At the DFT-LDA level, In2CS (11-20) (R3m) (5.7 Å slab) shows an electron affinity (EA) of 4.57 eV.

At the r2SCAN meta-GGA level, In4NAs3 (11-20) (R3m) (6.1 Å slab) shows an electron affinity (EA) of 4.38 eV.

At the DFT-LDA level, a sheet of MoSTe (P-3m1) (1 layer) (remark: doubtful) shows an electron affinity (EA) of 3.53 eV.

According to DFT (PBE), a freestanding sheet of HfSSe (P3m1) (2L) (remark: doubtful) has an electron affinity (EA) of 5.29 eV.

At the DFT (PBE) level, the (101) surface of YOCl (P4/nmm) (6.6 Å film) shows an electron affinity (EA) of 1.98 eV.

According to PBE+D3(BJ), Na3I2Br (11-20) (P-6m2) (6.5 Å slab) has an electron affinity (EA) of 1.83 eV.

According to HSE06 hybrid DFT, Ca2NH (11-20) (P-3m1) (5.3 Å slab) has an electron affinity (EA) of 1.69 eV.

At the PBE+D4 level, B1 KF (001) (10.8 Å slab) shows an electron affinity (EA) of 0.64 eV.

According to DFT-LDA, a thin film exposing the (110) face of InAs (thickness t ≈ 9 Å) has an electron affinity (EA) of 4.34 eV.

At the DFT (PBEsol) level, the (110) surface of CdO (F-43m) (7.2 Å film) shows an electron affinity (EA) of 5.19 eV.

At the DFT-LDA level, a freestanding sheet of Sb2S3 (P-3m1) (1-layer) shows an electron affinity (EA) of 5.29 eV.

At the LAK level, a sheet of Ge2SSe (remark: doubtful) shows an electron affinity (EA) of 2.87 eV.

According to WC, the (001) surface of rock-salt RbF (Fm-3m) (16.8 Å film) has an electron affinity (EA) of 0.75 eV.

At the PBE+D3 level, ordered Mg0.5Zn0.5O (11-20) (R3m) (9.8 Å slab) shows an electron affinity (EA) of 3.68 eV.

At the DFT (PBE) level, SnPb4S5 (100) (I4/mmm) (8.5 Å slab) shows an electron affinity (EA) of 3.30 eV.

According to PBE+D3(BJ), a freestanding sheet of WSSe (Cm) (1-layer) has an electron affinity (EA) of 3.64 eV.